Computed values

ordered AgAl$_{0.5}$Ga$_{0.5}$Se$_{2}$ (space group I$\bar{4}$2m)
functional: SevenNet-l3i5 (machine-learned potential)
energy per atom referenced to the I$\bar{4}$ atomic arrangement: 25.73 meV/atom

ordered Sr$_{0.5}$Ca$_{0.5}$Zr$_{0.5}$Ti$_{0.5}$O$_{3}$ (space group P$\bar{4}$2$_{1}$m)
functional: rigid-ion Morse (force field)
energy per atom referenced to the I$\bar{4}$ atomic arrangement: 8.255 meV/atom